Simulation summary

CuInS2(010) slab (Pna21, orthorhombic), 7.7-Å-thick slab | HISS | computed band gap 2.4 eV; vs observed: bulk CuInS2 (phase not stated): band gap = 1.45 eV (photocathode material)
Rb2SbF5 (Cmcm), (001) surface, 6.8 Å film | HISS+SOC | computed smallest direct gap 5.992 eV
α-FeSi2(101) slab, 11.9-Å-thick slab | DFT-LDA | density of states within about 0.2 eV of the Fermi level 0.388 states/eV per atom
Hf2TaMoSi2 (Pmc21), V substituting for Ta, 1 in 4 | r2SCAN+D3(BJ) | density of states within about 0.4 eV of the Fermi level 0.282 states/eV per atom
ScZr12Al3 (P4/mmm), neutral Al vacancy (site 2 of 2), 32-atom cell | GGA-PBEsol | density of states within about 0.4 eV of the Fermi level 1.093 states/eV per atom
K4H3F (Pm-3m, cubic), O-for-F substitution (O_F), sublattice concentration 1/4 | HSE06 hybrid DFT (remark: doubtful: the cells may be in different spin or electronic states, so their differences needn't come from the stated change) | computed widest gap near the Fermi level 3.770 eV | computed gap between filled and empty levels 0.748 eV | largest spin moment on one atom 0.748 μB
PdNi2Sn4 (R-3m), (0001) surface, 8.9 Å film | HSE06 hybrid DFT | computed band gap 0.0 eV
Ti3Pd4In2(10-10) slab (P-3m1, trigonal), 7.7-Å-thick slab | DFT-LDA | magnetic moment 0.1 μB per atom
orthorhombic RuB2(100) slab, 7.1-Å-thick slab | GGA-PBEsol | density of states within about 0.2 eV of the Fermi level 0.302 states/eV per atom
Ni8Al (I4/mmm, tetragonal) | r2SCAN meta-GGA | density of states within about 0.2 eV of the Fermi level 0.942 states/eV per atom | spin polarisation near the Fermi level -60.11 % | largest spin moment on one atom 0.538 μB
ZrTi2V3C6 (P-1, triclinic), neutral Ti vacancy (Vac_Ti), 24-atom supercell, referenced to the pure elements | r2SCAN+SOC (remark: doubtful: it includes the strain energy of another functional's geometry) | formation energy 6.9 eV
Nb2Mo3 (P4/mmm, tetragonal) | r2SCAN meta-GGA | volume 16 Å³ per atom
ordered Mo0.25W0.75Au2 (Imm2, orthorhombic) | EAM (force field) | transverse speed of sound in a polycrystal 1.337 km/s | elastic Debye temperature 173.6 K
Fe4PtPd2Ni3 (P4mm), (110) surface, 7.4 Å film | GGA-PBEsol | work function 4.8 eV
Ga3Al4As7 (R3), neutral As vacancy (site 3 of 3), 28-atom cell, from the pure elements | AM05 (remark: doubtful: it includes the strain energy of another functional's geometry) | formation energy 4.0 eV
HfNi2Si2 (I4/mmm, tetragonal), Fe-for-Si substitution (Fe_Si), sublattice concentration 1/10 | PBEsol+DMFT | largest lasting moment of a d shell in the paramagnet 1.518 μB | largest instantaneous moment of a d shell 2.226 μB
Ca3Mg2Al7(100) slab (C2/m, monoclinic), 13.8-Å-thick slab | DFT-LDA | work function 3.5 eV
K3Na3Pt3SbTe5 (Cm, monoclinic), middle pair | HISS (remark: doubtful: it includes the strain energy of another functional's geometry) | interaction energy of the pair (negative for attraction) 0.005 eV
MgCdHgS3, thin film exposing the (010) face, film thickness ca. 8 Å, Miller indices {100} in the underlying tetragonal lattice, Te substitution at the outermost S positions | HISS | computed smallest direct gap 1.832 eV
Ta3MoGa2C2 (P3m1) | r2SCAN meta-GGA | density of states within about 0.2 eV of the Fermi level 0.410 states/eV per atom
AlB2As3 (I-4m2), (100) surface, 3.5 Å film | DFT-LDA | computed smallest direct gap 1.059 eV
ZrFe3B2 (P6/mmm), Cr substituting for Fe, 1 in 18 | r2SCAN meta-GGA | lattice constant a 4.796 Å | lattice constant c 3.238 Å | mean distance from the doped site to its 4 nearest neighbours 2.171 Å | change in volume per atom 0.768 %
Cr3Mn3Te8 (R-3m, rhombohedral) | r2SCAN meta-GGA | density of states within about 0.4 eV of the Fermi level 0.221 states/eV per atom | spin polarisation near the Fermi level 99.74 % | largest spin moment on one atom 4.423 μB
Ba2MgMoO6 (Fm-3m), Cl substituting for O, 1 in 24 | MS0 (remark: doubtful: it includes the strain energy of another functional's geometry) | substitution energy 3.4 eV